DFT results

DFT (r2SCAN) gives wurtzite MgSe (space group P63mc) a density of 3.274 g/cm³, a mean distance to the nearest neighbour of 2.570 Å, a lattice constant a of 4.216 Å, a lattice constant c of 6.806 Å and a shortest distance from Mg to another atom of 2.570 Å. Experiment gives it a = 4.145, c = 6.723 Å (hexagonal). Experiment gives MgSe (halite type, Fm-3m) a density of 4.27 g/cm³.
DFT-PBEsol gives Fe₃NiSi (iron nickel silicide) (space group P2₁3, no. 198) (+3.6% equibiaxial strain in (001)) a density of 7.463 g/cm³, a mean distance to the nearest neighbour of 2.368 Å, a shortest distance from Fe to its first shell of neighbours of 2.402 Å, a longest distance from Fe to its first shell of neighbours of 2.696 Å and a strain normal to the (001) plane of -3.053 %.
DFT-PBEsol predicts that HgZrH₆ (mercury zirconium hydride) (space group R-3m, no. 166) has a density of 7.529 g/cm³, a lattice constant a of 3.212 Å, a lattice constant c of 22.05 Å and a mean distance from the Hg site to its 8 nearest neighbours of 2.518 Å.
DFT-PBE predicts that RuIr2TaO8 (space group Cmm2) has a density of 9.814 g/cm³, a mean distance to the nearest neighbour of 1.993 Å, a lattice constant a of 6.498 Å, a lattice constant b of 6.624 Å, a lattice constant c of 6.247 Å and a mean distance from the Ta site to its 6 nearest neighbours of 1.999 Å.
DFT-PBEsol predicts that CsCl-type AuLi (remark: doubtful) has a density of 11.83 g/cm³, a mean distance to the nearest neighbour of 2.649 Å and a mean distance from the Li site to its 8 nearest neighbours of 2.649 Å.
DFT-PBEsol gives C15 Al₂Ca (space group Fd-3m, no. 227) (+3% equibiaxial strain in (001)) a density of 2.387 g/cm³, a mean distance to the nearest neighbour of 2.978 Å, a shortest distance from Ca to its first shell of neighbours of 3.273 Å, a longest distance from Ca to its first shell of neighbours of 3.491 Å and a strain normal to the (001) plane of -1.330 %. When unstrained Al2Ca (Fd-3m) is measured, the density is 2.405 g/cm³ (X-ray density).
DFT-PBEsol gives Lu2CoIn3 (space group P63/mmc) (spins alternating (0001) planes) a density of 10.11 g/cm³ and a mean distance to the nearest neighbour of 2.851 Å.
DFT-PBEsol gives CdMg₃O₄ (cadmium magnesium oxide) (space group Pm, no. 6) a density of 4.011 g/cm³, a mean distance to the nearest neighbour of 1.993 Å, a lattice constant a of 5.293 Å, a lattice constant b of 3.333 Å, a lattice constant c of 5.852 Å and a β of the conventional cell of 90.36 °.
DFT-PBEsol gives Rb₂AgInBr₆ (rubidium silver indium bromide) (space group Fm-3m, no. 225) (-1.2% equibiaxial strain in (001)) a density of 4.595 g/cm³, a mean distance to the nearest neighbour of 2.899 Å, a shortest distance from Br to its first shell of neighbours of 2.666 Å, a longest distance from Br to its first shell of neighbours of 2.794 Å and a strain normal to the (001) plane of 1.005 %.
DFT-PBEsol predicts that IrSi (iridium silicide) (space group Pm-3m, no. 221) has a density of 13.88 g/cm³, a mean distance to the nearest neighbour of 2.577 Å, a lattice constant a of 2.976 Å and a mean distance from the Ir site to its 8 nearest neighbours of 2.577 Å. Experiment gives IrSi (Pnma) a density of 13.065 g/cm³ (X-ray).
DFT-PBEsol gives LiInTe₂ (lithium indium telluride) (space group R3m, no. 160) a density of 4.920 g/cm³, a mean distance to the nearest neighbour of 2.702 Å, a lattice constant a of 4.507 Å and a mean distance from the In site to its 4 nearest neighbours of 2.838 Å. As measured, LiInTe2 (tetragonal, I-42d) has a density of 4.87 g/cm³.
PBE+D3(BJ) gives ZrSe2 (space group P-3m1) a density of 5.696 g/cm³, a mean distance to the nearest neighbour of 2.682 Å, a lattice constant a of 3.733 Å, a lattice constant c of 6.018 Å and a mean distance from the Zr site to its 6 nearest neighbours of 2.682 Å. Experiment gives it a density of 5.47 g/cm³ and a = 3.79, c = 6.18 Å (CdI2 type).
DFT (r2SCAN) gives HfZrW₂S₈ (hafnium zirconium tungsten sulfide) (space group C2/m, no. 12) a density of 6.068 g/cm³, a mean distance to the nearest neighbour of 2.451 Å, a lattice constant a of 12.30 Å, a lattice constant b of 6.715 Å, a lattice constant c of 7.354 Å and a β of the conventional cell of 126.4 °.
DFT-PBEsol gives O₄SiZr (space group P2₁/c, no. 14) a density of 5.060 g/cm³, a mean distance to the nearest neighbour of 1.823 Å, a lattice constant a of 5.306 Å, a lattice constant b of 4.571 Å, a lattice constant c of 5.272 Å and a β of the conventional cell of 109.8 °. Measurements on O4SiZr (zircon, I41/amd) find a density of 4.7 g/cm³ (298 K).
DFT (r2SCAN) predicts that CNb₂Si (space group Pmmn, no. 59) has a density of 6.583 g/cm³, a mean distance to the nearest neighbour of 2.247 Å, a lattice constant a of 3.140 Å, a lattice constant b of 4.801 Å, a lattice constant c of 7.561 Å and a mean distance from the Nb site to its 2 nearest neighbours of 2.147 Å.
DFT-PBE gives the Ca-Zn-Bi compound Ca₂ZnBi₂ (space group Ibam, no. 72) a density of 6.130 g/cm³, a mean distance to the nearest neighbour of 2.956 Å, a lattice constant a of 6.836 Å, a lattice constant b of 13.35 Å, a lattice constant c of 6.692 Å and a mean distance from the Ca site to its 8 nearest neighbours of 3.322 Å.